Relaxed structures from a DFT study of the reaction N-H* + Al(OMe)3 → N-Al(OMe)2* + MeOH (first ligand exchange) on β-Si3N4(0001) with 6.0 NH2 and 6.0 NH per nm²

They can include metastable forms, forms that only their symmetry keeps from distorting, and reference structures, such as a clean host or a free molecule. Many lattices were held, and may come from another functional. Learned potentials proposed many of the starting structures, and made any amorphous part.

A slab (1 Al, 3 C, 54 H, 69 N, 3 O and 45 Si atoms), relaxed in r2SCAN+rVV10 with the first 60 atoms held:
175
Lattice="13.1581 0 0 -6.5791 11.3953 0 0 0 25" pbc="T T F"
H 10.907 0.976 6
H 6.859 1.361 6
H 1.971 1.461 6
H 4.328 4.775 6
H 0.28 5.159 6
H 8.55 5.26 6
H -2.251 8.573 6
H 6.859 8.958 6
H 1.971 9.058 6
H 4.546 1.866 6.36
H -0.657 2.727 6.36
H 9.269 3.005 6.359
H -2.033 5.664 6.36
H 5.922 6.525 6.36
H 2.689 6.803 6.359
H 4.546 9.463 6.36
H -0.657 10.323 6.36
H -3.89 10.602 6.359
N 8.772 0 7.197
Si 10.487 0.212 7.197
Si 7.731 1.379 7.197
Si 1.52 2.207 7.197
N -0.203 2.392 7.197
N 4.609 2.426 7.197
N 8.752 2.779 7.197
N 2.193 3.798 7.197
Si 3.908 4.011 7.197
Si 1.152 5.177 7.197
Si 8.099 6.006 7.197
N -1.97 6.225 7.197
N 6.376 6.191 7.197
N 2.173 6.577 7.197
N -4.386 7.597 7.197
Si -2.672 7.809 7.197
Si 7.731 8.975 7.197
Si 1.52 9.804 7.197
N -0.203 9.989 7.197
N 4.609 10.023 7.197
N -4.406 10.375 7.197
N 4.386 0 8.649
N 10.985 1.02 8.649
N 1.97 1.372 8.649
N 6.783 1.406 8.649
Si 5.059 1.591 8.649
Si -1.152 2.42 8.649
Si 9.251 3.586 8.649
N -2.193 3.799 8.649
N 4.406 4.818 8.649
N 0.203 5.205 8.649
N 8.549 5.171 8.649
Si -1.52 5.389 8.649
Si 5.427 6.218 8.649
Si 2.672 7.384 8.649
N 4.386 7.597 8.649
N -2.173 8.617 8.649
N 1.97 8.969 8.649
N 6.782 9.003 8.649
Si 5.059 9.188 8.649
Si -1.152 10.017 8.649
Si -3.908 11.183 8.649
N 8.77 0.001 10.116
Si 10.489 0.207 10.1
Si 7.738 1.394 10.102
Si 1.506 2.207 10.103
N -0.218 2.393 10.095
N 4.618 2.41 10.097
N 8.76 2.795 10.094
N 2.193 3.798 10.129
Si 3.913 3.995 10.1
Si 1.158 5.185 10.101
Si 8.089 6.007 10.101
N -1.96 6.213 10.094
N 6.363 6.188 10.093
N 2.182 6.587 10.092
N -4.385 7.597 10.126
Si -2.664 7.798 10.104
Si 7.741 8.986 10.101
Si 1.506 9.809 10.088
N -0.219 9.984 10.099
N 4.612 10.011 10.099
N -4.4 10.391 10.096
N 10.973 1.019 11.547
Si 2.676 7.394 11.546
N 1.973 8.974 11.536
N 1.957 1.38 11.557
N 6.798 1.418 11.555
Si 5.082 1.585 11.561
Si -1.164 2.41 11.558
Si 9.249 3.603 11.557
N -2.19 3.804 11.649
N 4.406 4.8 11.554
N 0.218 5.224 11.557
N 8.533 5.177 11.553
Si -1.503 5.391 11.558
Si 5.419 6.198 11.551
N 4.392 7.59 11.644
N -2.176 8.6 11.558
N 6.798 9.004 11.558
Si 5.078 9.181 11.551
Si -1.163 9.997 11.564
Si -3.908 11.203 11.556
N -2.187 11.392 11.655
N -0.159 2.406 12.941
N 4.58 2.455 12.943
N 8.748 2.738 12.938
N 6.423 6.208 12.935
N -2.008 6.26 12.94
N 2.183 6.531 12.946
N -0.148 9.969 12.944
N 4.581 10.064 12.928
N -4.41 10.334 12.94
Si 10.489 0.241 13.022
Si 7.721 1.375 13.026
Si 1.538 2.21 13.023
Si 3.901 4.017 13.017
Si 1.141 5.162 13.022
Si 8.121 6.002 13.019
Si -2.678 7.829 13.033
Si 7.739 8.961 13.012
Si 1.541 9.849 12.955
N 8.782 0.01 13.121
N 2.194 3.803 13.176
N 8.767 7.592 13.167
H 4.189 1.823 13.642
H 9.491 2.699 13.637
H -0.512 3.059 13.642
H -2.409 5.625 13.631
H 2.975 6.409 13.584
H -3.64 10.267 13.611
H 6.029 6.813 13.65
H -0.506 10.558 13.697
H 4.932 9.63 13.775
H 1.712 7.991 14.312
N 6.772 1.27 14.45
N 2.118 1.391 14.428
N 4.33 4.934 14.422
N 0.149 5.106 14.431
N 8.675 5.186 14.431
N -2.307 8.73 14.444
H 3.058 8.878 14.395
N 2.039 8.96 14.434
N 10.874 1.083 14.462
N 6.762 8.973 14.461
H 1.852 0.427 14.567
H 8.375 4.236 14.602
H 5.317 5.071 14.597
H -0.516 5.856 14.564
H 11.831 1.305 14.692
H 6.124 2.013 14.662
H -1.369 8.936 14.78
H 6.547 9.89 14.838
H 7.151 8.41 15.207
H -2.909 8.515 15.228
H 10.321 0.761 15.255
H 7.292 0.961 15.268
H 2.074 1.921 15.288
H 3.856 4.635 15.266
H 0.652 4.914 15.288
H 8.719 5.73 15.281
O -0.129 9.689 16.098
Al 1.595 9.627 16.207
H -1.698 11.02 16.2
O 2.332 11.182 16.447
H 2.471 6.567 16.487
C -0.989 10.499 16.859
H 0.934 6.895 17.32
C 2.015 7.11 17.336
O 2.292 8.478 17.286
H -0.446 11.266 17.432
H 10.28 0.899 17.522
H -1.567 9.897 17.575
C 9.433 0.219 17.686
H 8.678 0.772 18.262
H 2.425 6.673 18.256
H 3.207 10.776 18.3

A slab (1 Al, 3 C, 54 H, 69 N, 3 O and 45 Si atoms), relaxed in r2SCAN+rVV10 with the first 60 atoms held:
175
Lattice="13.1581 0 0 -6.5791 11.3953 0 0 0 25" pbc="T T F"
H 10.907 0.976 6
H 6.859 1.361 6
H 1.971 1.461 6
H 4.328 4.775 6
H 0.28 5.159 6
H 8.55 5.26 6
H -2.251 8.573 6
H 6.859 8.958 6
H 1.971 9.058 6
H 4.546 1.866 6.36
H -0.657 2.727 6.36
H 9.268 3.005 6.359
H -2.033 5.664 6.36
H 5.922 6.525 6.36
H 2.69 6.803 6.359
H 4.546 9.463 6.36
H -0.657 10.323 6.36
H -3.89 10.602 6.359
N 8.772 0 7.197
Si 10.487 0.212 7.197
Si 7.731 1.378 7.197
Si 1.52 2.207 7.197
N -0.203 2.392 7.197
N 4.609 2.426 7.197
N 8.752 2.779 7.197
N 2.193 3.798 7.197
Si 3.908 4.011 7.197
Si 1.152 5.177 7.197
Si 8.099 6.006 7.197
N -1.97 6.225 7.197
N 6.376 6.19 7.197
N 2.173 6.577 7.197
N -4.386 7.597 7.197
Si -2.672 7.809 7.197
Si 7.731 8.975 7.197
Si 1.52 9.804 7.197
N -0.203 9.989 7.197
N 4.609 10.023 7.197
N -4.406 10.375 7.197
N 4.386 0 8.649
N 10.985 1.02 8.649
N 1.97 1.372 8.649
N 6.782 1.406 8.649
Si 5.059 1.591 8.649
Si -1.152 2.42 8.649
Si 9.251 3.586 8.649
N -2.193 3.798 8.649
N 4.406 4.818 8.649
N 0.203 5.205 8.649
N 8.549 5.171 8.649
Si -1.52 5.39 8.649
Si 5.427 6.218 8.649
Si 2.672 7.384 8.649
N 4.386 7.597 8.649
N -2.173 8.617 8.649
N 1.97 8.969 8.649
N 6.782 9.003 8.649
Si 5.059 9.188 8.649
Si -1.152 10.017 8.649
Si -3.908 11.183 8.649
Si 10.491 0.199 10.102
Si 7.737 1.387 10.101
Si 1.514 2.208 10.1
N -0.216 2.396 10.1
N 4.619 2.412 10.095
N 8.757 2.791 10.093
N 2.195 3.8 10.115
Si 3.917 3.997 10.103
Si 1.163 5.187 10.088
Si 8.082 6.009 10.101
N -1.965 6.212 10.093
N 6.358 6.191 10.097
N 2.177 6.593 10.099
N -4.386 7.598 10.13
Si -2.667 7.8 10.102
Si 7.738 8.988 10.103
Si 1.507 9.804 10.104
N -0.218 9.985 10.095
N 4.62 10.01 10.097
N -4.398 10.388 10.095
N 2.193 11.394 10.126
N 1.975 1.382 11.546
N 0.206 5.2 11.537
Si -1.514 5.381 11.546
N 10.977 1.007 11.558
N 6.796 1.416 11.553
Si 5.075 1.583 11.557
Si -1.168 2.407 11.552
Si 9.237 3.603 11.551
N 10.956 3.797 11.644
N 4.409 4.799 11.555
N 8.533 5.179 11.555
Si 5.411 6.202 11.561
Si 2.661 7.404 11.565
N -2.163 8.594 11.558
N 1.958 8.98 11.559
N 6.796 9.01 11.557
Si 5.077 9.179 11.557
Si -1.158 10.001 11.559
Si -3.909 11.198 11.557
N -2.189 11.389 11.648
N 4.381 7.594 11.656
N -0.154 2.397 12.927
N 4.576 2.449 12.937
N 8.743 2.728 12.934
N -2.013 6.239 12.948
N 6.416 6.2 12.943
N 2.13 6.538 12.944
N -0.154 10.003 12.941
N 4.576 10.049 12.941
N -4.415 10.33 12.941
Si 10.47 0.213 13.013
Si 7.716 1.361 13.02
Si 1.543 2.191 13.02
Si 3.909 4.02 13.025
Si 1.181 5.136 12.955
Si 8.108 6.008 13.018
Si -2.678 7.825 13.023
Si 7.725 8.958 13.023
Si 1.54 9.799 13.034
N 2.197 3.785 13.119
N 8.77 0.006 13.168
N -4.382 7.593 13.177
H 4.169 1.825 13.635
H -2.513 5.614 13.586
H 6.062 6.852 13.644
H 4.136 9.416 13.614
H -3.673 10.31 13.642
H -0.504 10.667 13.633
H 9.463 2.767 13.651
H 2.819 6.554 13.698
H -0.702 2.317 13.777
H -0.506 5.921 14.321
N 6.731 1.29 14.43
H -0.416 4.312 14.401
N 0.168 5.151 14.437
N 8.687 5.178 14.424
N -2.232 8.711 14.433
N 6.728 8.866 14.429
N 2.134 9.026 14.445
N 10.967 1.057 14.461
N 2.081 1.436 14.459
N 4.291 4.892 14.451
H 6.059 2.025 14.601
H 8.313 4.255 14.601
H -1.249 8.907 14.574
H 6.034 9.587 14.571
H 1.792 0.497 14.688
H 5.258 5.083 14.668
H 11.87 0.79 14.838
H 1.844 8.109 14.779
H 10.285 1.001 15.207
H 2.242 9.652 15.232
H 7.181 0.978 15.279
H 2.077 2.077 15.251
H 3.763 4.587 15.266
H 8.671 5.739 15.267
H -2.66 8.379 15.288
H 7.214 8.639 15.287
O 1.883 6.661 16.115
Al 0.972 5.193 16.208
H 3.709 7.59 16.279
O 1.954 3.777 16.429
H -2.096 6.056 16.575
C 3.011 6.996 16.883
H 3.555 6.106 17.235
O -0.367 5.151 17.292
C -1.368 6.119 17.405
H -0.965 7.145 17.412
H 2.255 2.019 17.472
C 2.074 3.087 17.656
H 2.731 7.588 17.766
H 2.922 3.467 18.243
H 1.168 3.177 18.268
H -1.928 5.977 18.338

A slab (1 Al, 2 C, 50 H, 69 N, 2 O and 45 Si atoms), relaxed in r2SCAN+rVV10 with the first 60 atoms held:
169
Lattice="13.1581 0 0 -6.5791 11.3953 0 0 0 25" pbc="T T F"
H 10.907 0.976 6
H 6.859 1.361 6
H 1.971 1.461 6
H 4.328 4.775 6
H 0.28 5.159 6
H 8.55 5.26 6
H -2.251 8.573 6
H 6.859 8.958 6
H 1.971 9.058 6
H 4.546 1.866 6.36
H -0.657 2.727 6.36
H 9.269 3.005 6.359
H -2.033 5.664 6.36
H 5.922 6.525 6.36
H 2.689 6.803 6.359
H 4.546 9.463 6.36
H -0.657 10.323 6.36
H -3.89 10.602 6.359
N 8.772 0 7.197
Si 10.487 0.212 7.197
Si 7.731 1.379 7.197
Si 1.52 2.207 7.197
N -0.203 2.392 7.197
N 4.609 2.426 7.197
N 8.752 2.779 7.197
N 2.193 3.798 7.197
Si 3.908 4.011 7.197
Si 1.152 5.177 7.197
Si 8.099 6.006 7.197
N -1.97 6.225 7.197
N 6.376 6.191 7.197
N 2.173 6.577 7.197
N -4.386 7.597 7.197
Si -2.672 7.809 7.197
Si 7.731 8.975 7.197
Si 1.52 9.804 7.197
N -0.203 9.989 7.197
N 4.609 10.023 7.197
N -4.406 10.375 7.197
N 4.386 0 8.649
N 10.985 1.02 8.649
N 1.97 1.372 8.649
N 6.783 1.406 8.649
Si 5.059 1.591 8.649
Si -1.152 2.42 8.649
Si 9.251 3.586 8.649
N -2.193 3.799 8.649
N 4.406 4.818 8.649
N 0.203 5.205 8.649
N 8.549 5.171 8.649
Si -1.52 5.389 8.649
Si 5.427 6.218 8.649
Si 2.672 7.384 8.649
N 4.386 7.597 8.649
N -2.173 8.617 8.649
N 1.97 8.969 8.649
N 6.782 9.003 8.649
Si 5.059 9.188 8.649
Si -1.152 10.017 8.649
Si -3.908 11.183 8.649
Si 10.492 0.2 10.105
Si 7.737 1.388 10.104
Si 1.5 2.209 10.1
N -0.226 2.383 10.099
N 4.626 2.42 10.1
N 8.756 2.79 10.094
N 2.19 3.797 10.121
Si 3.907 3.999 10.089
Si 1.154 5.188 10.098
Si 8.09 6.006 10.101
N -1.972 6.21 10.088
N 6.364 6.195 10.091
N 2.183 6.584 10.094
N -4.384 7.596 10.125
Si -2.665 7.8 10.1
Si 7.741 8.988 10.105
Si 1.508 9.8 10.101
N -0.217 9.99 10.097
N 4.618 10.01 10.098
N -4.391 10.391 10.094
N 2.191 11.392 10.139
N 4.401 4.822 11.531
N 0.198 5.209 11.536
Si -1.517 5.381 11.545
Si 5.416 6.219 11.54
N 1.961 8.959 11.549
Si -3.895 11.214 11.546
N 10.98 0.991 11.568
N 1.959 1.385 11.551
N 6.802 1.418 11.569
Si 5.084 1.613 11.574
Si -1.173 2.402 11.564
Si 9.235 3.595 11.561
N 10.953 3.793 11.646
N 8.508 5.165 11.56
Si 2.659 7.367 11.575
N 4.386 7.599 11.647
N -2.168 8.607 11.551
N 6.806 9.019 11.563
Si 5.086 9.183 11.554
Si -1.161 10.01 11.56
N 4.403 0.022 11.659
N -0.173 2.409 12.948
N 8.758 2.704 12.945
N 6.403 6.222 12.944
N -2.049 6.251 12.915
N -0.152 9.993 12.949
N 4.563 10.034 12.938
N -4.376 10.351 12.923
Si 10.486 0.207 13.036
Si 7.732 1.341 13.03
Si 1.523 2.21 13.013
N 4.572 2.511 12.959
Si 3.84 4.063 12.968
Si 1.126 5.194 13.004
Si 8.106 6.018 13.016
N 2.197 6.518 12.965
Si -2.699 7.829 13.009
Si 7.754 9.002 13.035
Si 1.541 9.78 12.996
N 2.162 3.806 13.146
N 8.756 7.601 13.142
N 2.199 11.36 13.212
H 4.113 1.878 13.621
H 9.52 2.67 13.624
H -0.474 3.128 13.614
H -2.485 5.622 13.593
H 6.015 6.85 13.646
H -3.631 10.311 13.618
H -0.477 10.689 13.625
H 4.485 9.409 13.738
N 10.921 1.102 14.441
N 6.716 1.26 14.425
N 2.118 1.405 14.423
N 0.088 5.089 14.381
N 4.222 5.056 14.399
N 8.664 5.192 14.422
H -0.648 5.786 14.38
N -2.289 8.726 14.42
N 1.956 8.798 14.442
H 6.037 1.999 14.548
H 5.22 5.243 14.483
N 6.97 9.176 14.545
H 1.844 0.442 14.567
H 11.884 1.38 14.565
H 8.366 4.237 14.567
Al 3.075 6.898 14.554
H -1.33 8.956 14.622
H 6.441 10.039 14.613
H 1.104 8.327 14.751
H 6.355 8.432 14.855
O 4.536 7.737 15.112
H 3.935 4.542 15.23
H 0.636 5.212 15.23
H -2.827 8.519 15.249
H 2.217 9.418 15.207
H 10.478 0.835 15.309
H 7.194 1.044 15.29
H 2.002 1.945 15.272
H 8.638 5.732 15.277
H 4.403 9.648 15.948
O 2.163 6.419 15.98
C 4.449 8.583 16.238
H 3.565 8.364 16.854
H 5.337 8.466 16.87
H 2.532 4.652 17.008
C 2.68 5.745 17.087
H 3.76 5.918 17.231
H 2.174 6.066 18.007

A slab (1 Al, 2 C, 50 H, 69 N, 2 O and 45 Si atoms), relaxed in r2SCAN+rVV10 with the first 60 atoms held:
169
Lattice="13.1581 0 0 -6.5791 11.3953 0 0 0 25" pbc="T T F"
H 10.907 0.976 6
H 6.859 1.361 6
H 1.971 1.461 6
H 4.328 4.775 6
H 0.28 5.159 6
H 8.55 5.26 6
H -2.251 8.573 6
H 6.859 8.958 6
H 1.971 9.058 6
H 4.546 1.866 6.36
H -0.657 2.727 6.36
H 9.269 3.005 6.359
H -2.033 5.664 6.36
H 5.922 6.525 6.36
H 2.689 6.803 6.359
H 4.546 9.463 6.36
H -0.657 10.323 6.36
H -3.89 10.602 6.359
N 8.772 0 7.197
Si 10.487 0.212 7.197
Si 7.731 1.379 7.197
Si 1.52 2.207 7.197
N -0.203 2.392 7.197
N 4.609 2.426 7.197
N 8.752 2.779 7.197
N 2.193 3.798 7.197
Si 3.908 4.011 7.197
Si 1.152 5.177 7.197
Si 8.099 6.006 7.197
N -1.97 6.225 7.197
N 6.376 6.191 7.197
N 2.173 6.577 7.197
N -4.386 7.597 7.197
Si -2.672 7.809 7.197
Si 7.731 8.975 7.197
Si 1.52 9.804 7.197
N -0.203 9.989 7.197
N 4.609 10.023 7.197
N -4.406 10.375 7.197
N 4.386 0 8.649
N 10.985 1.02 8.649
N 1.97 1.372 8.649
N 6.783 1.406 8.649
Si 5.059 1.591 8.649
Si -1.152 2.42 8.649
Si 9.251 3.586 8.649
N -2.193 3.799 8.649
N 4.406 4.818 8.649
N 0.203 5.205 8.649
N 8.549 5.171 8.649
Si -1.52 5.389 8.649
Si 5.427 6.218 8.649
Si 2.672 7.384 8.649
N 4.386 7.597 8.649
N -2.173 8.617 8.649
N 1.97 8.969 8.649
N 6.782 9.003 8.649
Si 5.059 9.188 8.649
Si -1.152 10.017 8.649
Si -3.908 11.183 8.649
N 8.772 0.004 10.12
Si 10.493 0.206 10.096
Si 7.74 1.395 10.099
Si 1.509 2.207 10.101
N -0.213 2.402 10.088
N 4.612 2.404 10.093
N 8.757 2.801 10.098
N 2.193 3.797 10.128
Si 3.914 3.996 10.106
Si 1.158 5.185 10.103
Si 8.086 6.008 10.103
N -1.958 6.215 10.096
N 6.361 6.192 10.098
N 2.182 6.586 10.093
N -4.386 7.6 10.137
Si -2.664 7.798 10.104
Si 7.734 8.987 10.098
Si 1.509 9.81 10.09
N -0.218 9.979 10.1
N 4.609 10.012 10.091
N -4.401 10.388 10.099
N 10.992 1.024 11.532
N 6.793 1.411 11.548
Si 5.073 1.559 11.544
Si -1.157 2.42 11.547
Si 2.674 7.397 11.544
N 1.972 8.975 11.535
N 6.774 9.01 11.541
N 1.957 1.373 11.555
Si 9.25 3.613 11.56
N -2.187 3.811 11.647
N 4.411 4.791 11.563
N 0.225 5.242 11.565
N 8.537 5.189 11.561
Si -1.498 5.397 11.564
Si 5.41 6.201 11.556
N 4.385 7.596 11.647
N -2.171 8.592 11.569
Si 5.048 9.208 11.571
Si -1.148 9.985 11.572
Si -3.919 11.191 11.567
N -2.192 11.365 11.661
N -0.139 2.445 12.919
N 4.561 2.401 12.921
N 8.748 2.749 12.945
N 6.42 6.235 12.931
N -2.028 6.255 12.949
Si 10.512 0.228 12.997
Si 7.728 1.38 13.009
Si 1.553 2.227 13.014
Si 3.931 3.975 13.035
Si 1.166 5.169 13.024
Si 8.103 6.004 13.03
N 2.187 6.546 12.952
Si -2.698 7.825 13.03
Si 7.691 8.947 12.987
Si 1.593 9.847 12.97
N -0.117 9.985 12.958
N 4.541 10.035 12.956
N -4.45 10.322 12.957
N 8.792 0.033 13.137
N 2.215 3.815 13.155
N 8.747 7.603 13.203
H 4.141 1.774 13.607
H 9.523 2.646 13.607
H -0.475 3.127 13.601
H -2.439 5.613 13.628
H -3.679 10.245 13.625
H -0.436 10.699 13.619
H 2.927 6.593 13.652
H 5.926 6.53 13.77
N 10.925 1.182 14.379
N 6.736 1.264 14.42
N 2.122 1.417 14.422
H 11.904 1.438 14.435
N 0.168 5.094 14.428
N 8.651 5.182 14.44
N -2.268 8.749 14.424
N 2.257 9.042 14.408
N 6.613 9.04 14.434
N 4.549 4.555 14.524
H 1.885 8.103 14.531
H -1.291 8.98 14.545
Al 4.431 9.074 14.54
H 1.852 0.466 14.613
H 6.02 1.965 14.56
H 8.411 4.207 14.555
H 5.556 4.423 14.562
H -0.509 5.829 14.577
H 4.39 5.526 14.773
H 6.726 9.986 14.801
O 4.433 7.383 15.093
H 10.658 0.681 15.224
H 6.967 8.415 15.157
H 2.034 9.59 15.238
H 7.257 1.098 15.272
H 2.228 1.978 15.256
H 0.644 4.835 15.282
H 8.602 5.696 15.309
H -2.687 8.435 15.29
H 2.726 6.62 16.032
O 4.298 10.088 15.974
C 3.708 7.066 16.269
H 6.021 11.021 16.679
H 4.259 6.324 16.858
H 3.534 7.95 16.894
C 5.251 10.283 16.972
H 5.777 9.353 17.249
H 4.777 10.668 17.884

A slab (1 Al, 2 C, 50 H, 69 N, 2 O and 45 Si atoms), relaxed in r2SCAN+rVV10 with the first 60 atoms held:
169
Lattice="13.1581 0 0 -6.5791 11.3953 0 0 0 25" pbc="T T F"
H 10.907 0.976 6
H 6.859 1.361 6
H 1.971 1.461 6
H 4.328 4.775 6
H 0.28 5.159 6
H 8.55 5.26 6
H -2.251 8.573 6
H 6.859 8.958 6
H 1.971 9.058 6
H 4.546 1.866 6.36
H -0.657 2.727 6.36
H 9.269 3.005 6.359
H -2.033 5.664 6.36
H 5.922 6.525 6.36
H 2.689 6.803 6.359
H 4.546 9.463 6.36
H -0.657 10.323 6.36
H -3.89 10.602 6.359
N 8.772 0 7.197
Si 10.487 0.212 7.197
Si 7.731 1.379 7.197
Si 1.52 2.207 7.197
N -0.203 2.392 7.197
N 4.609 2.426 7.197
N 8.752 2.779 7.197
N 2.193 3.798 7.197
Si 3.908 4.011 7.197
Si 1.152 5.177 7.197
Si 8.099 6.006 7.197
N -1.97 6.225 7.197
N 6.376 6.191 7.197
N 2.173 6.577 7.197
N -4.386 7.597 7.197
Si -2.672 7.809 7.197
Si 7.731 8.975 7.197
Si 1.52 9.804 7.197
N -0.203 9.989 7.197
N 4.609 10.023 7.197
N -4.406 10.375 7.197
N 4.386 0 8.649
N 10.985 1.02 8.649
N 1.97 1.372 8.649
N 6.783 1.406 8.649
Si 5.059 1.591 8.649
Si -1.152 2.42 8.649
Si 9.251 3.586 8.649
N -2.193 3.799 8.649
N 4.406 4.818 8.649
N 0.203 5.205 8.649
N 8.549 5.171 8.649
Si -1.52 5.389 8.649
Si 5.427 6.218 8.649
Si 2.672 7.384 8.649
N 4.386 7.597 8.649
N -2.173 8.617 8.649
N 1.97 8.969 8.649
N 6.782 9.003 8.649
Si 5.059 9.188 8.649
Si -1.152 10.017 8.649
Si -3.908 11.183 8.649
Si 10.495 0.195 10.098
Si 7.74 1.384 10.091
Si 1.504 2.21 10.105
N -0.224 2.399 10.093
N 4.613 2.414 10.093
N 8.748 2.796 10.101
N 2.193 3.8 10.124
Si 3.912 4.002 10.102
Si 1.157 5.188 10.1
Si 8.087 6.006 10.105
N -1.964 6.212 10.097
N 6.363 6.188 10.095
N 2.187 6.582 10.089
N -4.382 7.596 10.138
Si -2.662 7.801 10.1
Si 7.74 8.987 10.104
Si 1.509 9.802 10.095
N -0.214 9.993 10.093
N 4.629 10.009 10.098
N -4.397 10.389 10.098
N 2.196 11.393 10.119
N 10.979 1.006 11.548
N 6.784 1.397 11.536
Si 5.066 1.581 11.544
Si -1.185 2.416 11.543
Si 2.677 7.393 11.546
N -2.16 8.613 11.548
N 1.972 8.965 11.53
N 1.947 1.385 11.562
Si 9.216 3.596 11.575
N 4.429 4.788 11.56
N 0.208 5.215 11.551
N 8.527 5.182 11.57
Si -1.51 5.383 11.559
Si 5.426 6.201 11.562
N 4.396 7.591 11.647
N 6.81 9.013 11.567
Si 5.087 9.18 11.562
Si -1.129 10.013 11.576
Si -3.914 11.208 11.556
N -2.192 11.394 11.647
N 10.935 3.802 11.659
N -0.197 2.433 12.919
N 4.575 2.436 12.947
N 6.434 6.234 12.946
N -2.003 6.265 12.948
N 2.179 6.508 12.921
N 4.587 10.046 12.945
N -4.39 10.33 12.94
Si 10.486 0.216 13.009
Si 7.719 1.293 12.976
Si 1.485 2.218 13.03
N 8.693 2.706 12.964
Si 3.895 4.011 13.018
Si 1.148 5.148 13.01
Si 8.127 6.026 13.032
Si -2.666 7.838 12.992
Si 7.736 8.981 13.036
Si 1.522 9.775 12.995
N -0.161 10.022 12.965
N 2.198 3.787 13.139
N 2.206 11.364 13.141
N -4.361 7.62 13.212
H 9.471 2.627 13.625
H -0.535 3.098 13.614
H -2.452 5.636 13.618
H 2.94 6.45 13.601
H 6.083 6.911 13.624
H 4.112 9.423 13.606
H 4.24 1.786 13.657
H -3.805 10.577 13.738
N 6.676 1.093 14.411
N 10.883 1.135 14.419
N 4.328 4.911 14.424
N 0.169 5.049 14.421
N 8.705 5.188 14.428
N -2.007 8.666 14.449
N 6.742 8.908 14.441
N 2.169 8.951 14.371
N 1.724 1.454 14.542
H 6.027 1.864 14.547
H 8.406 4.23 14.549
H 1.902 7.979 14.465
H 1.241 0.563 14.606
H 11.854 1.38 14.566
H 5.305 5.126 14.569
H -0.538 5.738 14.62
H 6.024 9.61 14.56
Al -0.922 10.602 14.558
H -1.187 8.118 14.714
H 2.682 1.279 14.826
O 4.158 0.028 15.039
H 7.257 1.016 15.246
H 0.6 4.664 15.249
H -2.671 8.555 15.214
H 1.944 9.46 15.22
H 10.466 0.776 15.269
H 3.877 4.61 15.278
H 8.642 5.709 15.293
H 7.203 8.676 15.31
O -0.016 10.208 16.011
H -3.859 10.282 16.039
C -3.05 11.01 16.234
H 0.352 8.176 16.316
H 3.063 0.47 16.738
C -0.026 9.08 16.829
H -2.342 10.557 16.938
H -1.031 8.835 17.213
H 0.619 9.239 17.704
